Compound, Symmetry, System, Functional, Remark, Result
Mo4Al3, I4/mmm, "neutral Al vacancy (next to 4 Al and 10 Mo), 35-atom cell", r2SCAN meta-GGA, -, electronic density of states near the Fermi level (within about 0.4 eV) 0.503 states/eV per atom
La2Pt3Zn4In, P-4m2, "neutral antisite Pt on the Zn sublattice (site 2 of 3), 30-atom cell", N12, -, electronic density of states near the Fermi level (within about 0.4 eV) 0.558 states/eV per atom
Ca2HfZrSb4, P2/m, -, AM05, -, electronic density of states near the Fermi level (within about 0.4 eV) 0.282 states/eV per atom
ZrPdIn2, P4/mmm, "neutral antisite In on the Pd sublattice, 32-atom cell", r2SCAN+SOC, -, electronic density of states near the Fermi level (within about 0.4 eV) 0.381 states/eV per atom
4Ha-NbSe2, -, -, HSE06+D3(BJ), -, electronic density of states near the Fermi level (within about 0.4 eV) 0.596 states/eV per atom
Ca6InO8, Fm-3m, "neutral O vacancy (5-fold site), 30-atom cell", DFT (PBEsol), -, electronic density of states near the Fermi level (within about 0.4 eV) 0.000 states/eV per atom
Ta2Ti3C5, R-3m, "substitutional Ge impurity at the C site (next to 6 Ti), 1 in 20", HSE06 hybrid DFT, -, electronic density of states near the Fermi level (within about 0.4 eV) 0.212 states/eV per atom
K2TcF6, P-3, -, r2SCAN meta-GGA, "doubtful: the average over energy may be far from the value at the Fermi level itself, and can even change the other way", electronic density of states near the Fermi level (within about 0.4 eV) 0.922 states/eV per atom
CoPt3Ni4, P4/mmm, -, WC, -, electronic density of states near the Fermi level (within about 0.4 eV) 1.444 states/eV per atom; degree of spin polarisation around EF -46.45 %; largest atomic spin magnetic moment 1.818 μB
Ce2Si7, Cmmm, -, HSEsol, -, electronic density of states near the Fermi level (within about 0.4 eV) 0.552 states/eV per atom
YPdTl, P31m, "neutral antisite Y on the Pd sublattice (next to 3 Tl and 6 Y), 27-atom cell", HSE06 hybrid DFT, -, electronic density of states near the Fermi level (within about 0.4 eV) 0.474 states/eV per atom
TiMo5Pt2, P-4m2, -, HSE06 hybrid DFT, -, electronic density of states near the Fermi level (within about 0.4 eV) 0.755 states/eV per atom
Mg14NbCu, P-6m2, -, MS2, -, electronic density of states near the Fermi level (within about 0.4 eV) 0.456 states/eV per atom
Co2NiCuAl4, Amm2, "neutral Cu-on-Ni antisite, 32-atom cell", DFT (PBEsol), -, electronic density of states near the Fermi level (within about 0.4 eV) 0.475 states/eV per atom
HfV6P4, P-6m2, "neutral V vacancy (11-fold site), 33-atom cell", r2SCAN+SOC, "doubtful: the average over energy may be far from the value at the Fermi level itself, and can even change the other way", electronic density of states near the Fermi level (within about 0.4 eV) 0.801 states/eV per atom
Ga5AlN3As3, P31m, -, r2SCAN meta-GGA, -, electronic density of states near the Fermi level (within about 0.4 eV) 0.096 states/eV per atom
HfTi5Co4Li6, Amm2, -, r2SCAN meta-GGA, -, "electronic density of states near the Fermi level (within about 0.4 eV) 0.701 states/eV per atom; E_mix (ref. Hf3Co2Li3 and Ti3Co2Li3, both P-62m) 7.285 meV atom⁻¹"
NbPtSeSTe2, -, freestanding sheet, rSCAN, -, electronic density of states near the Fermi level (within about 0.4 eV) 0.483 states/eV per atom
rocksalt ZrC, -, "substitutional Ga impurity at the Zr site, 1 in 16", DFT (PBEsol), -, electronic density of states near the Fermi level (within about 0.4 eV) 0.235 states/eV per atom
YPdZn4, F-43m, "substitutional Zr impurity at the Y site, 1 in 4", DFT (PBEsol), -, electronic density of states near the Fermi level (within about 0.4 eV) 0.550 states/eV per atom
Ta5Al3, Fmmm, "Hf substituting for Ta (14-fold site), 1 in 20", r2SCAN+rVV10+SOC, -, electronic density of states near the Fermi level (within about 0.4 eV) 0.492 states/eV per atom
Ti2TaSi6, C222, "neutral Ta-on-Ti antisite, 36-atom cell", r2SCAN meta-GGA, -, electronic density of states near the Fermi level (within about 0.4 eV) 0.269 states/eV per atom
TaS2, R-3m, "substitutional Ag impurity at the Ta site, 1 in 8", rVV10, -, electronic density of states near the Fermi level (within about 0.4 eV) 0.486 states/eV per atom
δ′-Ti2N, -, -, WC, -, electronic density of states near the Fermi level (within about 0.4 eV) 0.486 states/eV per atom
Pd5Ni7, Cmmm, -, OFR2, -, electronic density of states near the Fermi level (within about 0.4 eV) 1.347 states/eV per atom; degree of spin polarisation around EF -62.90 %; largest atomic spin magnetic moment 0.801 μB
HfRhAs, Pnma, -, HISS, -, electronic density of states near the Fermi level (within about 0.4 eV) 0.118 states/eV per atom
NbPtS4, P-3m1, -, r2SCAN+D3(BJ), -, electronic density of states near the Fermi level (within about 0.4 eV) 0.304 states/eV per atom
La2Sc, R32, "substitutional Sr impurity at the La site (next to 6 La and 6 Sc), 1 in 16", HSE06 hybrid DFT, -, electronic density of states near the Fermi level (within about 0.4 eV) 1.272 states/eV per atom
Ag4Cu, I4/mmm, "substitutional Au impurity at the Ag site (next to 8 Ag and 4 Cu), 1 in 20", r2SCAN meta-GGA, -, electronic density of states near the Fermi level (within about 0.4 eV) 0.252 states/eV per atom
Y5Sn3, P63/mcm, "substitutional Sr impurity at the Y site (15-fold site), 1 in 20", HSEsol, -, electronic density of states near the Fermi level (within about 0.4 eV) 0.463 states/eV per atom
Sc3Ni4Ge4, Immm, "substitutional As impurity at the Ge site (9-fold site), 1 in 12", OFR2, -, electronic density of states near the Fermi level (within about 0.4 eV) 0.524 states/eV per atom
Pd3Au4Cu, C2/m, "neutral Au vacancy (next to 4 Au, 3 Cu and 5 Pd), 32-atom cell", vdW-DF-cx, "doubtful: the average over energy may be far from the value at the Fermi level itself, and can even change the other way", electronic density of states near the Fermi level (within about 0.4 eV) 0.620 states/eV per atom